First-principles data

We ran r2SCAN+rVV10 on a shorted capacitor of tetragonal (P4mm) BaTiO3 (001) between Cr(001) electrodes (16 cation planes thick, ending in TiO2 below and BaO above, bcc Cr strained to fit the film, single domain, polarized away from the top interface, reached by spontaneous reversal from the opposite polarity, planes counted from the interface that the polarization points away from) (remark: not checked against measurements) and found that its layer-projected DOS at the Fermi energy, cation layer 13 is 0.0024 per eV per cation, its layer-projected DOS at the Fermi energy, cation layer 14 is 0.17 per eV per cation, its layer-projected DOS at the Fermi energy, cation layer 15 is 0.011 per eV per cation and its layer-projected DOS at the Fermi energy, cation layer 16 is 0.40 per eV per cation.

When the gas-phase dissociative ionization e⁻ + CoCp(CO)(N2) → CoCp(CO) + N2⁺ + 2 e⁻ is calculated with r2SCAN-D4//ωB97X-D3(BJ) (remark: not checked against measurements; a ground state's spin is unsure), the thermochemical threshold E$_{th}$(0 K) is 16.32 eV.

When an O atom (in a molecule with no bond to the surface; bonded to H and C; donating an H bond to O) of intact adsorbed HCOOH on α-cristobalite SiO$_2$(101) surface with 2.4 OSi(CH3)3 and 2.4 OH groups per nm² (surface coverage 0.61 nm⁻²) is calculated with PBEsol ΔSCF on r2SCAN+rVV10 geometries (remark: its lab check passed, but had no case like this; one of several forms of this termination; at best metastable, as a reacted form is lower), the O 1s binding energy (referenced to the vacuum level of the adsorbate-free surface, calibrated to one measured line) is 538.83 eV and the E$_B$(O 1s) − E$_B$(substrate O 1s) is 1.61 eV.

When XeF$_2$ on Ge(100)-(2×1) with each dimer atom capped by a single H (coverage 0.78 per nm², reacted: split into Xe (unbound) and 2 × F (on Ge), 2 Xe-F bonds opened) is calculated with HSE06-D3//r2SCAN+rVV10 (remark: not checked against measurements; other products may be lower), the reactive adsorption energy relative to the gas-phase molecule (negative = exothermic) is -5.26 eV.

When an O atom (bonded to 4 Zn; 3.59 Å from the defect) at an O vacancy holding one H (charge -1; as H on metal; the missing O was bonded to 2 Ga and 1 Zn; nearest metals Ga at 1.8 Å, Zn at 1.9 Å, Ga at 2.7 Å, Ga at 3.1 Å and Ga at 3.4 Å) in amorphous In-Ga-Zn-O (In:Ga:Zn = 1:1:4) is calculated with DFT-r2SCAN (remark: not checked against measurements; a learned potential made the glass; it may ionize in a larger cell; metals trap two of the electrons, and in HSE06 such forms are almost never as stable as charge +1; without the cell's charged background, about 0.2 eV higher per unit of positive charge; with the core hole its sign may differ), the O 1s XPS binding energy shift (initial-state approximation) referenced to the mean of all O sites in the defect-free film is 0.08 eV and the initial-state O 1s core-level binding energy shift relative to the same atom in the defect-free structure is -0.05 eV.

When a Ga atom (with a share of the trapped electrons; neighbours O at 1.94, 1.96, 2.00 and 2.28 Å; nearest metal Ga at 2.54 Å; 1.53 Å from the defect) at an O vacancy (charge 0; the missing O was bonded to 3 Ga; nearest metals Ga at 1.5 Å, Ga at 1.7 Å, Ga at 2.0 Å, Ga at 2.8 Å and Ga at 3.1 Å) in Ga$_2$O$_3$ (amorphous) is calculated with HSE06 ΔSCF on r2SCAN geometries (remark: not checked against measurements; a learned potential made the glass), the Ga 2p binding energy relative to the average for gallium in the defect-free film is -0.43 eV.

We ran r2SCAN+rVV10 on aniline adsorbed on TiN(111) surface with 1 ML of NH at the lattice positions of the next N layer (0.93 nm² surface unit cell) and found that its adsorption-induced change in cell dipole moment, positive with the positive end outward is -0.21 e Å, its adsorption-induced work function change is 0.40 eV, its zero-point correction to the adsorption energy, ΔE$_{ZPE}$ is 0.02 eV and its adsorption entropy from harmonic vibrational frequencies at 250 °C and 1 bar is -158 J/(mol K).

When Si dangling bond back-bonded to two Si and one O near the SiO$_2$/Si(001) interface (1.2 Å into the Si from interface 1, total charge 0, reaction: Si-H + HF → Si-F + H2) is calculated with HISS (remark: one path at one site in one model; not checked against measurements), the reverse reaction barrier is 2.44 eV.

We ran RPBE//r2SCAN+rVV10 on HF-modified α-Al$_2$O$_3$(0001) (0.7 molecules/nm² adsorbed on the bare surface) (surface unit cell of 1.37 nm²) and found that its ΔE$_{vac}$ vs. the unmodified surface (referenced to the potential deep in the slab) is 0.59 eV.

When the gas-phase proton-transfer reaction ZnCl$_2$ + N$_2$H$_4$ → Zn(NH$_2$NH)Cl + HCl is calculated with collision-limit rate theory on PW6B95-D3(BJ)//ωB97X-D3(BJ) (remark: the same calculation in ωB97M-V missed its lab check on rates; no saddle was found, and the real rate may be far lower), the log10 of an upper bound on the high-pressure-limit rate coefficient in cm³ molecule⁻¹ s⁻¹ at 100 °C is -24.4, the log10 of an upper bound on the high-pressure-limit rate coefficient in cm³ molecule⁻¹ s⁻¹ at 200 °C is -21.0, the log10 of an upper bound on the high-pressure-limit rate coefficient in cm³ molecule⁻¹ s⁻¹ at 300 °C is -18.8 and the log10 of an upper bound on the high-pressure-limit rate coefficient in cm³ molecule⁻¹ s⁻¹ at 400 °C is -17.2.

When Hf on a lattice site in diamond (carbon) (defect conc. 1E20/cm³, charge 0) is calculated with PBEsol (partly with r2SCAN force constants) + T-matrix and Boltzmann transport (remark: the same calculation in r2SCAN missed its lab check; from a small supercell, whose images affect the defect strongly), the reduction in lattice thermal conductivity at 300 K is 85 % and the increase in inverse thermal conductivity at 300 K is 2.4 m K/kW.

We ran r2SCAN molecular dynamics on one impact of a neutral 14.3 eV Xe atom on clean Pt(111) surface (45° off-normal incidence, aimed along a line 1.71 Å from one top-layer Pt atom and 0.47 Å from another, substrate temperature 0 K) (remark: one trajectory, not a mean) and found that its kinetic energy of the atoms remaining in or on the target in the last MD frame (308 fs) is 2.52 eV, its change in potential energy ΔU at the end of the trajectory, t = 308 fs is 2.62 eV and its E$_{diss}$ (damping into the surrounding solid, end of the 308 fs run) is 1.43 eV.

We ran RPBE//rev-vdW-DF2 on the CH$_3$C(O)$_2$CHC(CH$_3$)O* fragmentation step giving CH$_3$C(CH)O* + CH$_3$C(O)O* on an Ir(211) slab (remark: not checked against measurements) and found that its ΔE of reaction with adsorbates at infinite separation is -2.16 eV.

When a Si atom (bonded to 4 O at 1.59 to 1.76 Å; 1.8 Å from the defect's centre; 4.3 Å into the amorphous SiO2 from the interface at the Ga face (0001) of GaN) at an O vacancy (charge +2; 4.4 Å into the amorphous SiO2 from the interface at the Ga face (0001) of GaN) in a stack of SiO$_2$/GaN stack with interfaces on the polar GaN faces is calculated with PBEsol ΔSCF on HSE06 geometries (remark: atoms' shifts narrowly missed their lab check; one small model of the interface; includes a wider rearrangement of the stack; atoms move off their sites; the defect has rebonded away from its first site; the frozen core made Si's shifts 12% too large in test molecules), the Si 2p BE shift vs. the same atom without the defect is 1.26 eV, the initial-state term of ΔE$_B$(Si 2p) relative to the same atom in the defect-free model is 1.39 eV and the contribution of final-state screening to the silicon 2p XPS shift compared with the same atom without the defect is -0.13 eV.

We ran LC-ωPBE-D3(BJ)/SMD//B3LYP-D4 on the aqueous cleavage of the Si-O bond of Si(CH2Cl)(OH)2-OSiH3 (a cluster model of a low-k film or a silane's monolayer) by water (3 further explicit waters, in pure water, associative path) (remark: this method missed its lab check) and found that its relative Gibbs energy of the pre-reactive complex (25 °C, separated reactants as zero) is 12.4 kJ/mol, its free energy of intermediate 1 (adduct) at 25 °C with respect to the separated reactants is 92.8 kJ/mol, its G(INT2, adduct) − G(separated reactants) at 25 °C is 81.5 kJ/mol and its ΔG(separated reactants → product complex) at 25 °C is 27.4 kJ/mol.

When the gas-phase reaction [Ag(NH2)]2 → 2 Ag(NH2) is calculated with r2SCAN-D4//PBE0-D3(BJ) (remark: not checked against measurements), the enthalpy of dissociation at 298 K is 179.6 kJ/mol.